Computed values

amorphous SiO2 surface model (OH coverage = 4.1 nm⁻²), band of the Hf-O stretch of OH bonded to Hf (one mode per cell) at the reacting site after the step (O)2HfCl2* + H2O → (O)2HfCl(OH)* + HCl (earlier: HfCl4 binds at O-H and loses Cl as HCl, then the grafted group loses Cl as HCl to another O-H), simulation cell of 1.5 nm²
functional: HSE06-D3(BJ)
remark: one small patch, and a learned potential made the glass; the product may have lower forms
average length of the bonds undergoing the stretching vibration: 1.894 Å